Computed values

- (0001) surface of α-Al2O3 with 7.3 HCl per nm² adsorbed on the clean surface, reaction HCl(g) → HCl(surface, split or whole), surface area of 1.37 nm² per cell: rev-vdW-DF2//r2SCAN+rVV10 (remark: not checked against measurements; a rebuilt layer, which a real surface needn't reach) ΔE_r averaged over coverage from 0 to this value -1.45 eV, incremental reaction energy, averaged from 5.1 per nm² up to this coverage -0.34 eV